First-principles data

r2SCAN shifted to the HSE06 gap run on BaV2O6 [P21/c] finished: long-wavelength limit of the optical refractive index n_∞ = 2.22, optical permittivity ε_opt = 4.94, index of refraction at 589 nm = 2.32, optical anisotropy Δn in the long-wavelength limit = 0.106, 589 nm birefringence = 0.151, Abbe number = 16
r2SCAN shifted to the HSE06 gap run on monoclinic CmNbO₄ [P2/c, monoclinic] finished: long-wavelength limit of the optical refractive index n_∞ = 2.15, optical permittivity ε_opt = 4.63, index of refraction at 589 nm = 2.20, optical anisotropy Δn in the long-wavelength limit = 0.135, 589 nm birefringence = 0.150, Abbe number = 34